First-principles data

We ran r2SCAN on Ti2MoFe in P4/mmm and found that its average QTAIM charge of Ti is 1.13 e, its average QTAIM charge of Mo is -1.12 e and its average QTAIM charge of Fe is -1.14 e.

When Sr3Al2Ge2 in C2/m is calculated with r2SCAN, the average QTAIM charge of Sr is 1.34 e, the average QTAIM charge of Al is -0.25 e and the average QTAIM charge of Ge is -1.76 e.

We ran r2SCAN+U on RbIn2PuI6 in R3 and found that its average QTAIM charge of Rb is 0.85 e, its average QTAIM charge of In is 0.66 e, its average QTAIM charge of Pu is 1.80 e and its average QTAIM charge of I is -0.66 e.

We ran r2SCAN on CaAc2PtO6 in P21/c and found that its average QTAIM charge of Ca is 1.53 e, its average QTAIM charge of Pt is 1.55 e, its average QTAIM charge of Ac is 2.27 e and its average QTAIM charge of O is -1.27 e.

We ran r2SCAN on BaAu2In2 in I4/mmm and found that its average QTAIM charge of Ba is 1.35 e, its average QTAIM charge of Au is -1.02 e and its average QTAIM charge of In is 0.35 e.

We ran r2SCAN on Sc6Rh5Al in Immm and found that its average QTAIM charge of Sc is 1.55 e, its average QTAIM charge of Rh is -1.74 e and its average QTAIM charge of Al is -0.58 e.

When Li2CuSb in F-43m is calculated with r2SCAN, the average QTAIM charge of Li is 0.86 e, the average QTAIM charge of Cu is -0.34 e and the average QTAIM charge of Sb is -1.39 e.

We ran r2SCAN+rVV10 on Ag2CdSnSe2S2 in Fmm2 and found that its average QTAIM charge of Ag is 0.38 e, its average QTAIM charge of Cd is 0.88 e, its average QTAIM charge of Sn is 1.43 e, its average QTAIM charge of Se is -0.69 e and its average QTAIM charge of S is -0.84 e.